1. Mo2PdSi3 (Amm2): HSE06 ΔEf -0.12 eV/atom
2. Mn2FeSi (F-43m): HSE03 (remark: not the ground state) magnetization M 2.66 μ_B/atom
3. Au3SnBiSb (Cmcm): HISS (remark: doubtful: the cell and its end members may not have kept one structure) Au3SnSb2–Au3SnBi2 mixing energy (I4/mmm endmembers as reference) 2.247 meV/atom
4. GaAl2BN4 (R3m): PET-OMat-S (machine-learned potential) lowest zone-center optical phonon frequency (negative if imaginary) 123.2 cm^-1
5. Mn2FePb (P4/mmm): HSE06 (remark: doubtful) atomic volume 18.4 Å³/atom
6. Cd3In2GaP3Se3 (Cm), +1.6% biaxial strain in the (010) plane: DD-r2SCANH calculated bandgap 1.42 eV
7. hcp Fe: PBEsol DOS near EF (about ±0.2 eV) 1.195 states/eV per atom, avg. Fermi velocity vF 3.771 10⁵ m/s
8. full-Heusler Sr2AuBi: r2SCAN lowest zone-center optical phonon frequency (negative if imaginary) 37.57 cm^-1